DFT results

compound, space group, method, result, experimental value
perovskite BiO₃Sr, -, HSE06, calculated minimum direct band gap 2.02 eV, -
monazite-type CaO₄S, -, HSE06, calculated minimum direct band gap 8.21 eV, -
pseudobrookite MgO₅Ti₂, -, HSE06, calculated minimum direct band gap 4.53 eV, band gap 3.4 eV (pseudobrookite)
Ca₂GaGeN, #11, HSE06, calculated minimum direct band gap 1.28 eV, -
NaCu2PSe4, I-42m, HSE06, calculated minimum direct band gap 2.12 eV, -
Ge₂I₆Pb, #166, HSE06+D3, calculated minimum direct band gap 2.41 eV; calculated band gap including spin-orbit coupling 2.17 eV; density ρ 5.75 g/cm3; decomposition energy ΔEd (compound minus competing phases) 12 meV per atom, -
copper zinc gallium sulfide (CuZn₂GaS₄), #121, r2SCANh, calculated minimum direct band gap 2.51 eV; calculated band gap including spin-orbit coupling 2.50 eV; density ρ 4.27 g/cm3; decomposition energy ΔEd (compound minus competing phases) 2 meV per atom, -
tin selenide (SnSe₂), #43, HSE06, calculated minimum direct band gap 2.43 eV, "SnSe2 (CdI2 type (C6), P-3m1): smallest direct gap 1.62 eV (direct transition, optical absorption)"